Relaxed structures from a DFT study of Li on Zn's site next to Li on Zn's site in InGaZnO4 (P2/m)

They can include metastable forms and reference structures, such as a clean host or a free molecule. Learned potentials proposed many of the starting structures, and made any amorphous part.

A periodic cell (Ga24In24Li2O96Zn22, charge -1, net moment 1 μB), relaxed in HSE06:
168
Lattice="-6.6269 -7.6318 8.5523 -6.6422 7.5823 -8.6074 -3.3892 -9.5682 -8.6349" pbc="T T T"
O -9.899 -1.983 -14.948
Ga -8.372 -2.93 -14.536
O -13.358 -5.804 -12.83
O -6.726 -5.764 -12.822
O -9.998 -0.086 -12.817
O -9.98 -5.766 -12.717
O -11.636 -2.902 -12.714
O -8.343 -2.915 -12.682
O -8.299 2.817 -12.659
In -11.672 -4.834 -11.752
In -8.339 0.889 -11.699
In -8.357 -4.85 -11.639
In -10.026 -1.958 -11.639
In -6.675 -1.954 -11.583
O -11.695 -6.75 -10.727
O -8.361 -6.75 -10.566
O -10.022 -3.884 -10.56
O -6.698 -3.896 -10.649
O -8.369 -1.004 -10.649
Ga -13.31 -9.589 -8.679
Zn -11.664 -6.732 -8.745
Zn -5.016 -6.749 -8.695
Zn -6.679 -3.879 -8.663
Zn -8.34 -1.002 -8.663
Ga -8.362 -6.746 -8.621
Ga -10.023 -3.886 -8.618
Ga -5.025 -0.996 -8.578
Ga -6.684 1.875 -8.602
Ga -8.307 4.718 -8.591
O -13.372 -7.721 -8.437
O -6.755 -7.715 -8.408
O -8.41 -4.862 -8.432
O -10.062 -2.002 -8.43
O -6.739 3.72 -8.37
O -9.969 -7.658 -8.323
O -11.62 -4.811 -8.317
O -4.973 -4.798 -8.28
O -6.626 -1.93 -8.304
O -8.28 0.934 -8.28
O -13.467 -9.679 -6.567
O -15.002 -6.769 -6.471
O -8.394 -6.74 -6.458
O -10.04 -3.894 -6.468
O -11.691 -1.042 -6.471
O -6.754 -9.594 -6.428
O -9.963 -9.548 -6.352
O -11.602 -6.708 -6.355
O -3.397 -3.87 -6.428
O -13.246 -3.844 -6.375
O -5.048 -1.023 -6.438
O -6.694 1.833 -6.408
O -8.354 4.69 -6.387
O -4.965 -6.682 -6.307
O -6.615 -3.826 -6.344
O -8.262 -0.973 -6.344
O -9.917 1.886 -6.33
O -4.925 4.843 -6.319
Ga -8.346 -10.523 -6.164
Ga -9.988 -7.669 -6.158
Ga -3.339 -7.672 -6.204
Ga -11.641 -4.822 -6.158
Zn -11.689 -10.536 -6.109
Zn -5.014 -10.509 -6.144
Zn -13.319 -7.711 -6.112
Zn -6.683 -7.663 -6.073
Ga -4.994 -4.803 -6.138
Zn -9.988 -1.958 -6.056
Ga -6.648 -1.943 -6.134
Ga -8.297 0.922 -6.149
Zn -4.99 0.924 -6.054
Zn -6.619 3.795 -6.12
Zn -8.337 -4.809 -6.048
Zn -3.336 -1.934 -6.032
O -8.362 -10.538 -4.216
O -9.994 -7.675 -4.214
O -11.646 -4.83 -4.223
O -5.012 -4.785 -4.192
O -13.305 -1.973 -4.225
O -6.652 -1.946 -4.196
O -8.306 0.908 -4.204
O -9.99 -13.403 -4.101
O -11.667 -10.512 -4.117
O -13.285 -7.713 -4.121
O -6.667 -7.639 -4.081
O -8.316 -4.782 -4.068
O -9.954 -1.932 -4.081
O -3.307 -1.908 -4.05
O -11.595 0.902 -4.08
O -4.963 0.931 -4.066
In -11.676 -12.456 -3.148
In -8.355 -12.442 -3.093
In -10.001 -9.583 -3.108
In -6.684 -9.57 -3.112
In -11.649 -6.723 -3.114
In -8.333 -6.707 -3.072
In -5.008 -6.699 -3.102
In -13.283 -3.863 -3.065
In -6.662 -3.844 -3.062
In -3.335 -3.829 -3.06
In -8.306 -0.992 -3.092
In -4.983 -0.978 -3.058
In -9.957 1.864 -3.097
In -6.639 1.878 -3.099
In -3.318 1.889 -3.078
In -9.998 -3.843 -3.05
In -11.647 -1.016 -3.047
In -1.658 -0.96 -3.009
O -11.707 -14.361 -2.127
O -6.698 -11.486 -2.109
O -8.356 -8.638 -2.096
O -10.01 -5.782 -2.088
O -3.37 -5.757 -2.076
O -11.653 -2.925 -2.084
O -5.016 -2.895 -2.061
O -6.666 -0.038 -2.079
O -8.344 -14.343 -1.979
O -10.014 -11.487 -1.992
O -11.636 -8.623 -1.973
O -5.029 -8.595 -1.956
O -13.303 -5.797 -1.997
O -6.658 -5.749 -1.959
O -8.305 -2.884 -1.953
O -9.93 -0.026 -1.97
O -1.688 -2.878 -1.931
O -3.333 -0.009 -1.934
Zn -6.681 -11.472 -0.119
Zn -8.331 -8.611 -0.107
Zn -9.99 -5.722 -0.1
Zn -3.341 -5.729 -0.088
Li -11.638 -2.963 -0.135
Zn -4.986 -2.88 -0.07
Zn -6.623 -0.023 -0.096
Li -0.062 0.015 -0.075
Ga -8.376 -14.359 -0.038
Ga -10.01 -11.497 -0.046
Ga -5.032 -8.606 -0.009
Ga -6.676 -5.751 -0.012
Ga -8.336 -2.904 -0.011
O -11.553 -0.961 0.009
Ga -3.312 -0.036 0.01
O -8.397 -12.464 0.15
O -10.046 -9.614 0.158
O -11.702 -6.747 0.167
O -5.061 -6.724 0.187
O -6.71 -3.869 0.185
O -8.335 -1.008 0.202
O -1.745 -1.008 0.247
O -9.956 -15.263 0.294
O -6.627 -9.537 0.276
O -8.278 -6.672 0.275
O -9.911 -3.814 0.32
O -3.281 -3.799 0.322
O -4.932 -0.937 0.32
O -6.694 -5.768 2.14
O -8.255 -8.568 2.228
O -8.325 -2.896 2.172
O -9.906 -5.713 2.254
O -4.923 -2.837 2.27
Ga -8.297 -6.684 2.447
Ga -9.954 -3.808 2.373
Zn -8.316 -12.419 2.515
Ga -6.648 -9.546 2.456
Zn -4.99 -6.687 2.548
Zn -6.634 -3.834 2.546
Ga -3.306 -3.81 2.46
O -8.3 -6.696 4.384
In -6.629 -5.759 5.556
O -6.658 -7.651 6.528

A periodic cell (Ga24In24Li2O96Zn22, charge +1, net moment 1 μB), relaxed in HSE06:
168
Lattice="-6.6269 -7.6318 8.5523 -6.6422 7.5823 -8.6074 -3.3892 -9.5682 -8.6349" pbc="T T T"
Li -9.899 -1.987 -16.888
O -9.935 -1.877 -14.966
O -13.346 -5.806 -12.851
O -6.691 -5.784 -12.773
O -8.357 -2.906 -12.799
O -10.019 -5.768 -12.711
O -11.629 -2.912 -12.679
O -10.001 -0.058 -12.683
O -8.32 2.769 -12.654
In -11.678 -4.818 -11.721
In -8.367 -4.818 -11.71
In -6.702 -1.95 -11.673
In -10.014 -2.006 -11.642
In -8.331 0.892 -11.565
O -11.72 -6.739 -10.712
O -6.728 -3.87 -10.669
O -8.384 -6.711 -10.574
O -8.368 -1.046 -10.632
O -10.005 -3.896 -10.536
Ga -14.911 -6.7 -8.693
Zn -11.66 -6.716 -8.727
Zn -5.067 -6.691 -8.688
Zn -6.692 -3.856 -8.687
Ga -13.361 -9.623 -8.633
Ga -6.765 -9.55 -8.628
Ga -8.383 -6.715 -8.632
Ga -10.028 -3.885 -8.601
Zn -8.338 -1.012 -8.65
Ga -5.026 -1.003 -8.587
Ga -6.668 1.842 -8.554
Ga -8.31 4.64 -8.584
O -13.368 -7.722 -8.481
O -6.762 -7.667 -8.474
O -8.407 -4.844 -8.394
O -10.077 -1.996 -8.376
O -6.68 3.719 -8.412
O -9.974 -7.642 -8.323
O -11.641 -4.787 -8.297
O -4.971 -4.772 -8.307
O -6.622 -1.929 -8.279
O -8.288 0.935 -8.279
O -6.669 -9.641 -6.617
O -15.111 -6.816 -6.583
O -8.356 4.774 -6.565
O -13.352 -9.593 -6.474
O -8.363 -6.778 -6.463
O -9.932 -9.549 -6.388
O -11.611 -6.691 -6.35
O -4.894 -6.721 -6.42
O -10.037 -3.915 -6.449
O -3.396 -3.885 -6.44
O -11.689 -1.039 -6.356
O -5.052 -1.015 -6.422
O -6.718 1.861 -6.421
O -13.257 -3.824 -6.272
O -6.597 -3.837 -6.332
O -8.257 -0.964 -6.342
O -9.941 1.89 -6.297
O -4.92 4.774 -6.273
Ga -14.975 -10.522 -6.218
Ga -8.291 -10.507 -6.218
Ga -9.986 -7.67 -6.176
Zn -11.656 -10.525 -6.097
Zn -13.333 -7.677 -6.088
Zn -6.647 -7.731 -6.105
Ga -11.644 -4.812 -6.133
Zn -8.319 -4.835 -6.084
Ga -4.989 -4.817 -6.147
Zn -9.962 -1.976 -6.089
Ga -6.646 -1.947 -6.139
Ga -8.312 0.922 -6.126
Zn -6.676 3.837 -6.064
Li -4.995 -10.494 -5.973
Zn -3.358 -1.945 -6.049
Zn -5.002 0.93 -6.036
Ga -3.357 -7.687 -5.917
O -8.321 -10.489 -4.264
O -10.006 -13.278 -4.154
O -10.004 -7.676 -4.229
O -5.017 -4.853 -4.205
O -11.651 -4.82 -4.185
O -6.677 -1.955 -4.194
O -8.351 0.901 -4.183
O -11.641 -10.499 -4.109
O -13.324 -7.653 -4.103
O -6.628 -7.652 -4.119
O -8.302 -4.819 -4.094
O -9.901 -1.994 -4.096
O -3.378 -1.964 -4.056
O -13.308 -1.903 -4.09
O -4.984 0.939 -4.054
O -11.734 0.834 -3.938
In -8.335 -12.381 -3.157
In -11.684 -12.398 -3.107
In -9.989 -9.569 -3.114
In -6.654 -9.572 -3.129
In -11.65 -6.736 -3.099
In -8.327 -6.739 -3.128
In -13.312 -3.894 -3.06
In -9.961 -3.904 -3.066
In -6.673 -3.865 -3.1
In -3.378 -3.884 -3.058
In -11.535 -1.104 -3.127
In -8.304 -1.006 -3.055
In -5.043 -0.99 -3.058
In -9.968 1.863 -3.065
In -6.659 1.887 -3.079
In -5.036 -6.715 -3.015
In -1.794 -1.038 -3.036
In -3.351 1.885 -3.014
O -11.665 -14.354 -2.126
O -6.718 -11.48 -2.099
O -8.332 -8.637 -2.106
O -9.988 -5.814 -2.083
O -11.639 -2.931 -2.082
O -5.055 -2.929 -2.075
O -6.698 -0.025 -2.068
O -8.382 -14.317 -2.028
O -9.984 -11.469 -1.989
O -11.647 -8.629 -1.978
O -13.285 -5.794 -1.952
O -6.686 -5.767 -1.953
O -3.398 -5.769 -2.02
O -9.995 -0.059 -1.968
O -5.033 -8.608 -1.92
O -1.734 -2.975 -1.919
O -8.312 -2.921 -1.945
O -3.434 -0.018 -1.929
O -0.788 -0.445 -1.235
Zn -6.667 -11.43 -0.126
Zn -8.322 -8.612 -0.128
Zn -9.968 -5.776 -0.099
Zn -11.614 -2.875 -0.08
Zn -5.007 -2.895 -0.096
O -1.59 -0.92 -0.106
Zn -6.653 -0.02 -0.078
O -9.898 -15.257 -0.003
Ga -9.996 -11.478 -0.047
Ga -5.04 -8.61 0.002
Ga -6.688 -5.765 -0.032
Zn -3.367 -5.751 -0.04
Ga -8.339 -2.908 0.001
O -8.365 -12.434 0.169
O -10.03 -9.598 0.177
O -11.681 -6.757 0.197
O -5.096 -6.736 0.243
O -6.723 -3.903 0.227
O -8.357 -1.022 0.166
O -8.258 -6.692 0.345
O -9.925 -3.853 0.301
O -3.308 -3.817 0.307
O -11.525 -0.978 0.325
O -4.953 -0.96 0.271
O -6.632 -9.519 0.35
O -8.359 -2.891 2.138
O -8.26 -8.576 2.342
O -6.7 -5.761 2.29
O -9.882 -5.727 2.315
O -4.908 -2.821 2.256
Ga -3.282 -3.771 2.435
Zn -8.328 -12.436 2.522
Ga -6.65 -9.532 2.501
Ga -8.286 -6.701 2.49
Ga -9.944 -3.835 2.462
Zn -6.634 -3.79 2.478
Zn -5.001 -6.686 2.575
O -8.263 -6.743 4.507
In -6.672 -5.586 5.391

A periodic cell (Ga24In24Li2O96Zn22), relaxed in HSE06:
168
Lattice="-6.6269 -7.6318 8.5523 -6.6422 7.5823 -8.6074 -3.3892 -9.5682 -8.6349" pbc="T T T"
Li -9.897 -1.915 -16.889
O -9.935 -1.938 -14.912
O -13.348 -5.806 -12.843
O -6.695 -5.781 -12.779
O -8.322 -2.929 -12.806
O -9.992 -0.05 -12.817
O -10.019 -5.765 -12.713
O -11.654 -2.932 -12.699
O -8.312 2.81 -12.645
In -10.007 -1.981 -11.775
In -11.678 -4.814 -11.713
In -8.368 -4.813 -11.7
In -6.696 -1.954 -11.661
In -8.347 0.882 -11.669
O -11.713 -6.734 -10.706
O -6.723 -3.869 -10.662
O -8.388 -1.036 -10.676
O -8.388 -6.708 -10.576
O -10.006 -3.865 -10.563
Zn -11.68 -6.72 -8.714
Zn -4.988 -6.732 -8.67
Zn -6.685 -3.859 -8.679
Zn -8.346 -1.004 -8.698
Ga -13.359 -9.618 -8.631
Ga -6.762 -9.54 -8.624
Ga -8.377 -6.712 -8.63
Ga -10.03 -3.873 -8.632
Ga -5.024 -1.004 -8.583
Ga -6.677 1.838 -8.572
Ga -8.316 4.64 -8.579
O -13.385 -7.727 -8.501
O -6.755 -7.661 -8.479
O -8.415 -4.837 -8.41
O -10.081 -1.985 -8.378
O -6.683 3.715 -8.423
O -9.974 -7.642 -8.33
O -11.634 -4.782 -8.306
O -4.971 -4.769 -8.306
O -6.634 -1.915 -8.294
O -8.295 0.932 -8.279
O -6.672 -9.638 -6.615
O -8.362 4.76 -6.567
O -13.341 -9.6 -6.479
O -14.983 -6.754 -6.476
O -8.367 -6.766 -6.473
O -10.033 -3.906 -6.45
O -9.927 -9.547 -6.383
O -11.592 -6.684 -6.357
O -3.397 -3.875 -6.431
O -5.056 -1.012 -6.427
O -6.722 1.86 -6.423
O -4.958 -6.676 -6.343
O -13.241 -3.805 -6.285
O -6.61 -3.818 -6.343
O -11.683 -1.03 -6.306
O -8.26 -0.956 -6.334
O -9.945 1.888 -6.288
O -4.917 4.762 -6.291
Ga -14.972 -10.529 -6.229
Ga -8.287 -10.508 -6.214
Ga -9.978 -7.667 -6.175
Ga -3.326 -7.665 -6.183
Ga -4.999 -4.802 -6.152
Zn -11.652 -10.528 -6.095
Zn -13.303 -7.682 -6.075
Zn -6.646 -7.72 -6.115
Ga -11.636 -4.805 -6.136
Zn -8.322 -4.827 -6.085
Zn -9.964 -1.968 -6.099
Ga -6.655 -1.936 -6.139
Ga -8.318 0.925 -6.125
Zn -6.676 3.836 -6.064
Li -4.983 -10.493 -5.986
Zn -3.355 -1.941 -6.048
Zn -5.004 0.935 -6.039
O -8.324 -10.502 -4.261
O -9.996 -7.675 -4.225
O -11.649 -4.819 -4.185
O -5.024 -4.806 -4.202
O -6.674 -1.949 -4.192
O -8.354 0.91 -4.178
O -10.003 -13.294 -4.141
O -11.636 -10.505 -4.108
O -13.282 -7.671 -4.091
O -6.657 -7.665 -4.126
O -8.299 -4.819 -4.093
O -9.894 -1.998 -4.097
O -13.312 -1.904 -4.08
O -3.376 -1.949 -4.055
O -4.982 0.946 -4.057
O -11.742 0.84 -3.919
In -11.683 -12.402 -3.102
In -8.335 -12.392 -3.128
In -9.985 -9.571 -3.115
In -6.656 -9.577 -3.133
In -11.645 -6.735 -3.087
In -8.32 -6.738 -3.117
In -5.012 -6.72 -3.128
In -9.958 -3.904 -3.072
In -6.669 -3.863 -3.087
In -3.378 -3.875 -3.052
In -11.532 -1.104 -3.137
In -8.302 -1.002 -3.06
In -5.04 -0.983 -3.057
In -6.661 1.892 -3.08
In -13.312 -3.893 -3.04
In -1.791 -1.033 -3.026
In -9.975 1.869 -3.033
In -3.349 1.892 -3.009
O -11.686 -14.341 -2.121
O -6.717 -11.474 -2.089
O -8.332 -8.642 -2.1
O -9.984 -5.811 -2.079
O -3.397 -5.788 -2.063
O -11.633 -2.931 -2.081
O -5.051 -2.915 -2.066
O -6.696 -0.021 -2.07
O -8.383 -14.312 -2.009
O -9.987 -11.464 -1.987
O -11.635 -8.633 -1.97
O -5.014 -8.6 -1.979
O -13.298 -5.805 -1.964
O -6.662 -5.778 -1.97
O -9.987 -0.069 -1.973
O -1.742 -2.972 -1.909
O -8.309 -2.92 -1.946
O -3.436 -0.011 -1.929
O -0.788 -0.463 -1.226
Zn -6.681 -11.442 -0.11
Zn -8.315 -8.616 -0.122
Ga -5.03 -8.607 -0.074
Zn -9.962 -5.777 -0.093
Zn -3.367 -5.761 -0.086
Zn -11.615 -2.869 -0.076
Zn -5.004 -2.895 -0.086
O -1.601 -0.926 -0.098
Zn -6.65 -0.016 -0.079
Ga -8.356 -14.331 -0.029
Ga -9.995 -11.485 -0.04
Ga -6.676 -5.774 -0.049
Ga -8.332 -2.91 0
O -8.376 -12.441 0.165
O -10.026 -9.597 0.185
O -11.683 -6.753 0.193
O -5.085 -6.748 0.234
O -6.719 -3.909 0.215
O -8.351 -1.024 0.165
O -9.924 -15.232 0.273
O -6.607 -9.508 0.335
O -8.251 -6.693 0.332
O -9.92 -3.853 0.299
O -3.311 -3.835 0.299
O -11.523 -0.974 0.316
O -4.951 -0.957 0.272
O -8.35 -2.897 2.139
O -4.907 -2.825 2.249
O -8.25 -8.572 2.336
O -6.691 -5.763 2.268
O -9.874 -5.732 2.31
Ga -3.285 -3.781 2.445
Zn -8.314 -12.414 2.529
Ga -6.635 -9.521 2.507
Ga -8.274 -6.698 2.503
Ga -9.94 -3.837 2.462
Zn -6.629 -3.8 2.496
Zn -5 -6.685 2.588
O -8.251 -6.737 4.515
In -6.667 -5.586 5.466

A periodic cell (Ga24In24Li2O96Zn22, charge -1, net moment 1 μB), relaxed in HSE06:
168
Lattice="-6.6269 -7.6318 8.5523 -6.6422 7.5823 -8.6074 -3.3892 -9.5682 -8.6349" pbc="T T T"
O -9.992 -1.961 -14.906
Ga -8.395 -2.896 -14.809
O -13.338 -5.798 -12.837
O -6.711 -5.785 -12.792
O -8.344 -2.933 -12.813
O -10.011 -0.051 -12.81
O -10.017 -5.777 -12.704
O -11.674 -2.933 -12.669
O -8.316 2.828 -12.64
In -10.019 -1.978 -11.763
In -11.682 -4.82 -11.699
In -8.367 -4.818 -11.705
In -6.702 -1.971 -11.686
In -8.352 0.882 -11.686
O -11.708 -6.744 -10.7
O -6.718 -3.883 -10.67
O -8.381 -1.038 -10.688
O -8.379 -6.718 -10.568
O -10.001 -3.877 -10.565
Li -16.583 -9.571 -8.685
Zn -11.687 -6.734 -8.713
Zn -5.014 -6.731 -8.662
Zn -6.689 -3.865 -8.687
Zn -8.347 -1.022 -8.708
Ga -13.377 -9.618 -8.627
Ga -6.807 -9.543 -8.571
Ga -8.388 -6.714 -8.622
Ga -10.024 -3.873 -8.634
Ga -5.034 -1.017 -8.593
Ga -6.677 1.823 -8.589
Ga -8.333 4.611 -8.543
O -13.391 -7.726 -8.437
O -6.779 -7.668 -8.433
O -8.415 -4.84 -8.401
O -10.062 -1.999 -8.4
O -6.697 3.694 -8.398
O -9.977 -7.65 -8.321
O -11.616 -4.798 -8.313
O -4.985 -4.773 -8.286
O -6.639 -1.926 -8.285
O -8.283 0.91 -8.285
O -6.714 -9.633 -6.555
O -13.372 -9.621 -6.47
O -15.018 -6.768 -6.459
O -8.365 4.737 -6.527
O -9.945 -9.55 -6.355
O -8.387 -6.757 -6.449
O -11.596 -6.694 -6.351
O -10.042 -3.891 -6.436
O -3.41 -3.866 -6.411
O -11.695 -1.038 -6.443
O -5.055 -1.019 -6.415
O -6.707 1.84 -6.419
O -4.979 -6.675 -6.329
O -13.25 -3.845 -6.349
O -6.617 -3.82 -6.322
O -8.268 -0.97 -6.312
O -9.913 1.891 -6.323
O -4.934 4.76 -6.303
Ga -8.319 -10.524 -6.168
Ga -9.988 -7.671 -6.152
Ga -3.359 -7.693 -6.199
Zn -11.675 -10.544 -6.097
Zn -13.321 -7.691 -6.095
Zn -6.668 -7.707 -6.075
Ga -11.637 -4.815 -6.146
Zn -8.335 -4.817 -6.064
Ga -5.006 -4.802 -6.125
Ga -6.657 -1.94 -6.119
Ga -8.305 0.914 -6.125
Zn -6.673 3.811 -6.054
Zn -9.992 -1.955 -6.045
Zn -3.349 -1.934 -6.013
Zn -5.001 0.922 -6.025
Li -5.008 -10.502 -5.942
O -8.343 -10.53 -4.229
O -10.001 -7.679 -4.207
O -11.653 -4.826 -4.201
O -5.016 -4.793 -4.178
O -13.299 -1.979 -4.194
O -6.664 -1.942 -4.175
O -8.313 0.913 -4.182
O -9.996 -13.404 -4.091
O -11.636 -10.537 -4.108
O -13.286 -7.675 -4.104
O -6.668 -7.66 -4.09
O -8.312 -4.798 -4.074
O -9.976 -1.934 -4.056
O -11.61 0.91 -4.054
O -3.313 -1.909 -4.022
O -4.961 0.932 -4.035
In -11.67 -12.452 -3.11
In -8.353 -12.44 -3.104
In -9.997 -9.587 -3.103
In -6.67 -9.581 -3.088
In -11.652 -6.733 -3.091
In -8.331 -6.722 -3.085
In -5.013 -6.711 -3.09
In -13.299 -3.875 -3.072
In -9.987 -3.86 -3.077
In -6.669 -3.852 -3.067
In -8.322 -0.992 -3.065
In -9.961 1.867 -3.067
In -6.649 1.883 -3.063
In -3.35 -3.835 -3.034
In -11.65 -0.996 -3.012
In -4.997 -0.98 -3.032
In -1.663 -0.959 -3.022
In -3.327 1.891 -3.021
O -11.708 -14.356 -2.101
O -6.731 -11.498 -2.075
O -8.355 -8.643 -2.09
O -10.007 -5.786 -2.083
O -3.375 -5.76 -2.061
O -11.656 -2.939 -2.07
O -5.03 -2.902 -2.055
O -6.678 -0.034 -2.062
O -8.346 -14.33 -1.974
O -10.001 -11.486 -1.981
O -11.654 -8.643 -1.981
O -5.014 -8.599 -1.954
O -13.309 -5.795 -1.979
O -6.667 -5.762 -1.955
O -8.316 -2.9 -1.949
O -1.684 -2.867 -1.878
O -9.953 -0.033 -1.943
O -3.327 -0.019 -1.881
Zn -6.69 -11.473 -0.095
Zn -8.331 -8.624 -0.103
Zn -9.981 -5.765 -0.096
Zn -3.358 -5.772 -0.077
Zn -11.631 -2.876 -0.08
Zn -5.013 -2.895 -0.068
Zn -6.673 -0.019 -0.073
Ga -8.374 -14.348 -0.022
Ga -10.011 -11.493 -0.035
Ga -5.031 -8.616 -0.02
Ga -6.681 -5.767 -0.009
Ga -8.33 -2.906 -0.003
O -1.749 -1.009 0.113
O -8.403 -12.457 0.181
O -10.049 -9.612 0.17
O -11.694 -6.771 0.169
O -5.073 -6.739 0.201
O -6.724 -3.889 0.191
O -8.363 -1.026 0.199
O -9.952 -15.249 0.278
O -6.627 -9.536 0.296
O -8.278 -6.69 0.292
O -9.923 -3.832 0.294
O -3.323 -3.841 0.297
O -11.556 -0.969 0.305
O -4.984 -0.958 0.293
O -6.699 -5.774 2.156
O -9.909 -5.723 2.25
O -8.342 -2.921 2.158
O -8.258 -8.575 2.266
O -4.923 -2.842 2.266
Zn -8.331 -12.424 2.526
Ga -6.644 -9.547 2.473
Ga -8.297 -6.692 2.471
Ga -9.952 -3.834 2.45
Ga -3.295 -3.793 2.467
Zn -4.991 -6.685 2.569
Zn -6.638 -3.839 2.561
O -8.314 -6.691 4.41
In -6.636 -5.755 5.594
O -6.687 -7.664 6.566

A periodic cell (Ga24In24Li2O96Zn22, net moment 2 μB), relaxed in HSE06:
168
Lattice="-6.6269 -7.6318 8.5523 -6.6422 7.5823 -8.6074 -3.3892 -9.5682 -8.6349" pbc="T T T"
O -9.98 -1.93 -14.904
O -13.356 -5.821 -12.823
O -10.02 -5.795 -12.784
O -6.696 -5.796 -12.822
O -11.67 -2.928 -12.787
O -8.355 -2.917 -12.845
O -10.008 -0.04 -12.829
O -8.299 2.83 -12.655
In -11.684 -4.842 -11.75
In -8.349 -4.819 -11.763
In -9.998 -1.963 -11.764
In -8.341 0.902 -11.686
O -11.676 -6.741 -10.719
O -6.719 -3.877 -10.708
O -8.368 -1.024 -10.706
O -8.377 -6.717 -10.611
O -10.021 -3.883 -10.647
Zn -11.674 -6.738 -8.715
Ga -8.379 -6.72 -8.657
Zn -5.021 -6.734 -8.674
Ga -10.024 -3.879 -8.681
Zn -6.693 -3.862 -8.718
Zn -8.343 -1.02 -8.717
Ga -13.382 -9.632 -8.627
Ga -6.728 -9.586 -8.62
Ga -5.038 -1.013 -8.601
Ga -6.687 1.841 -8.588
O -13.378 -7.726 -8.452
O -8.417 -4.842 -8.466
O -10.056 -2.01 -8.467
O -6.773 -7.697 -8.43
O -11.611 -4.798 -8.362
O -9.965 -7.653 -8.345
O -4.99 -4.771 -8.303
O -6.641 -1.929 -8.301
O -8.285 0.908 -8.281
O -6.755 3.709 -8.287
O -6.761 -9.571 -6.45
O -15.003 -6.748 -6.48
O -8.4 -6.719 -6.472
O -10.04 -3.884 -6.471
O -11.68 -1.052 -6.476
O -13.346 -9.596 -6.446
O -9.947 -9.534 -6.373
O -11.589 -6.681 -6.389
O -3.401 -3.87 -6.437
O -13.236 -3.842 -6.379
O -5.053 -1.039 -6.431
O -6.7 1.806 -6.408
O -8.352 4.693 -6.379
Ga -14.975 -10.543 -6.301
O -4.987 -6.655 -6.344
O -6.628 -3.822 -6.333
O -8.275 -0.985 -6.318
O -9.92 1.868 -6.32
O -4.93 4.749 -6.254
Ga -8.345 -10.522 -6.162
Zn -5.026 -10.495 -6.176
Ga -9.983 -7.654 -6.157
Ga -3.353 -7.629 -6.2
Zn -11.663 -10.54 -6.11
Zn -13.306 -7.67 -6.099
Zn -6.697 -7.634 -6.08
Ga -11.626 -4.805 -6.147
Ga -5.01 -4.78 -6.139
Ga -6.659 -1.945 -6.127
Ga -8.308 0.894 -6.127
Zn -6.621 3.772 -6.147
Zn -8.348 -4.794 -6.049
Zn -9.991 -1.966 -6.029
Zn -3.339 -1.938 -6.032
Zn -4.984 0.898 -6.05
O -8.358 -10.534 -4.222
O -10 -7.667 -4.218
O -11.642 -4.831 -4.212
O -5.013 -4.784 -4.191
O -13.294 -1.973 -4.209
O -6.658 -1.944 -4.178
O -8.31 0.901 -4.179
O -9.991 -13.418 -4.099
O -11.629 -10.53 -4.123
O -13.282 -7.654 -4.112
O -6.669 -7.636 -4.095
O -8.327 -4.782 -4.061
O -4.965 0.919 -4.058
O -9.97 -1.938 -4.047
O -3.307 -1.913 -4.043
O -11.603 0.882 -4.048
In -13.323 -9.592 -3.162
In -11.668 -12.457 -3.138
In -8.358 -12.443 -3.1
In -10.004 -9.577 -3.097
In -6.692 -9.556 -3.118
In -11.649 -6.721 -3.086
In -8.337 -6.703 -3.078
In -5.01 -6.697 -3.089
In -13.278 -3.861 -3.077
In -6.666 -3.848 -3.063
In -3.34 -3.833 -3.058
In -8.315 -1.002 -3.059
In -9.961 1.847 -3.061
In -6.637 1.858 -3.082
In -3.317 1.886 -3.061
In -10.001 -3.848 -3.026
In -11.645 -1.023 -2.973
In -4.986 -0.991 -3.048
In -1.655 -0.962 -3.025
O -11.703 -14.361 -2.108
O -6.685 -11.475 -2.126
O -8.356 -8.631 -2.1
O -10.009 -5.786 -2.067
O -3.368 -5.751 -2.066
O -6.661 -0.044 -2.054
O -8.343 -14.336 -1.977
O -10.003 -11.488 -1.996
O -11.66 -8.634 -1.992
O -5.011 -8.627 -2.008
O -13.309 -5.772 -1.966
O -6.661 -5.755 -1.96
O -11.667 -2.945 -2.046
O -5.013 -2.903 -2.05
O -8.303 -2.897 -1.935
O -1.682 -2.875 -1.906
O -9.941 -0.039 -1.933
O -3.324 -0.02 -1.917
Zn -6.677 -11.466 -0.12
Zn -8.329 -8.615 -0.106
Zn -9.988 -5.734 -0.082
Zn -3.345 -5.75 -0.077
Li -11.61 -2.873 -0.095
Zn -4.992 -2.892 -0.063
Li -13.236 -0.057 -0.083
Zn -6.645 -0.029 -0.066
Ga -8.369 -14.35 -0.032
Ga -10.012 -11.492 -0.05
Ga -5.023 -8.622 -0.046
Ga -6.67 -5.768 -0.012
Ga -8.333 -2.914 0.007
Ga -1.687 -2.88 0.008
O -8.389 -12.45 0.14
O -10.049 -9.609 0.148
O -11.701 -6.764 0.175
O -5.058 -6.746 0.16
O -6.703 -3.886 0.202
O -8.348 -1.021 0.215
O -9.956 -15.249 0.296
O -6.62 -9.534 0.256
O -8.272 -6.683 0.286
O -9.908 -3.828 0.34
O -3.283 -3.813 0.346
O -4.936 -0.95 0.324
O -1.758 -1.019 0.312
O -11.548 -0.97 0.359
O -6.678 -5.79 2.147
O -8.247 -8.586 2.238
O -8.315 -2.91 2.177
O -9.901 -5.749 2.251
O -4.918 -2.84 2.281
Ga -9.932 -3.844 2.385
Zn -8.314 -12.404 2.517
Ga -6.632 -9.547 2.466
Ga -8.282 -6.704 2.451
Zn -6.63 -3.852 2.547
Ga -3.316 -3.83 2.474
Zn -4.988 -6.715 2.578
O -8.298 -6.7 4.394
In -6.629 -5.764 5.575
O -6.68 -7.658 6.562
